First-principles data

At the LAK on r²SCAN geometries level, an O atom (bonded to 2 Ga and 1 Zn; 2.79 Å from the defect) at interstitial H (charge -1; as H on metal; nearest metals Ga at 1.6 Å, Ga at 2.7 Å, Ga at 3.2 Å, Ga at 3.2 Å and Zn at 3.4 Å) in amorphous Ga-Zn oxide (Ga:Zn = 5:1) (remark: such values missed their lab check; a learned potential made the glass; usually not the lowest form at this charge; includes a lasting rearrangement of the glass) shows a NQCC C_Q for ¹⁷O of 4.02 MHz.

According to HSE06 on r²SCAN geometries, an O atom (bonded to 3 In and 1 Ga at 1.90 to 2.30 Å) in amorphous InGaO_x (In/Ga = 2/1) (quenched sample no. 5, free of defects) (remark: such values missed their lab check; a learned potential made the glass) has a NQCC C_Q for ¹⁷O of 3.35 MHz.